Within GGA-PBEsol, a nanosheet of WMoTe4 is found to have an E_vac − E_VBM of 4.82 eV.